DFT results

r2SCAN+rVV10 predicts that the band of the Si-O stretch of OH bonded to Si (mixed with the bend of OH bonded to Si; motion of the slab's own bonds; one mode per cell) at the reacting site before the step O-MoCl3(OH)* + H2O → O-MoCl2(OH)2* + HCl (earlier: MoCl5 binds at O-H and loses Cl as HCl, then H2O replaces the grafted group's Cl with OH, releasing HCl) on (101) surface of α-cristobalite SiO₂ with 4.9 Q³ silanols/nm² (cell area 1.6 nm²) has a mean bond length ⟨r⟩ of the stretching bonds of 1.623 Å, a Cartesian interatomic force constant along the bond of 27.2 eV/Å² and a contrib. of named motion to band of 57 %.